hexagonal ordered Si$_{0.5}$Ge$_{0.5}$ in P$\bar{6}$m2, +0.8% biaxial strain in the (0001) plane / PBE0 / calculated direct band gap: 1.684 eV
cubic Al1 N1 in Fm$\bar{3}$m / DFT (PBE) / VRH Poisson's ratio: 0.168 / v$_{L}$ (polycrystal): 11.62 km/s / polycrystalline transverse sound velocity: 7.336 km/s / elastic-constant Debye temperature T$_{D}$: 1179 K [experiment: Al1 N1 (P63mc): Poisson's ratio = 0.25 (ceramic, hot-pressed), longitudinal speed of sound = 10.4 km/s; Al1 N1 (wurtzite, P63mc): transverse speed of sound = 6333 m/s, Debye temperature = 680 °C, or 953 K]
rhombohedral Al1 Br1 Li1 P1 in R3m / PET-OMAD-S (machine-learned potential) / enthalpy of formation: -0.2 eV atom⁻¹
orthorhombic O4 Si1 Te1 in Cmmm / HSE06@PBE / calculated band gap: 1.2 eV
trigonal Cr1 N4 Nb2 W1 in P$\bar{3}$m1 / SevenNet-0 (machine-learned potential) (remark: not the ground state) / lowest zone-center optical phonon frequency (negative if imaginary): -136.9 cm⁻¹
monoclinic Ge1 Ir1 Ru1 Si1 in P2$_{1}$ / DFT (PBEsol) / electronic DOS in a window of about ±0.2 eV centered on the Fermi energy: 0.723 states/eV per atom
tetragonal ordered Ba$_{0.5}$Ca$_{0.5}$TiO$_{3}$ in P4/mmm, at 12 GPa / DFT (r2SCAN) / mean atomic volume: 11 A^3/atom
monoclinic ordered Cd$_{0.875}$Hg$_{0.125}$S in Cm, +2% biaxial strain in the (010) plane, other dimensions held / DFT (PBEsol) / mean NN distance: 2.557 Å / min. Hg–1NN distance: 2.578 Å / distance from Hg to its farthest first-shell neighbor: 2.586 Å